formula, symmetry, case, method, result
Hf5 N1 Si3, No. 193, (10-11)-oriented surface, DFT-PBEsol, work function 3.51 eV
O48 Os1 Sb16 W7, No. 1, -, r2SCANh, magnetic moment 0.00 μB/atom